Computed values

We ran RPBE//rev-vdW-DF2 on SiC_ad → C_ad + Si_ad on the (0001) surface of Ru and found that its forward barrier E_a,fwd, referenced to the adsorbed reactant is 0.39 eV.